Simulation summary

According to HSE06-D3(BJ)//r2SCAN+rVV10 with a ωB97M-V cluster correction, the reaction BH3(g) + Cl* → BH2* + HCl(g) (exchange with a surface group; the two bonds swap partners) at a surface Si atom on Cl-covered Si(001)-2×1 (2.36 nm² cell) (remark: not checked against measurements) has an adsorption energy before reaction (negative if bound) of -0.19 eV, a reaction energy (from the separated reactants to the separated products) of 0.79 eV, a reaction energy (from the separated reactants to the adsorbed products, before desorption) of 0.42 eV and a desorption energy of the gaseous product of 0.37 eV.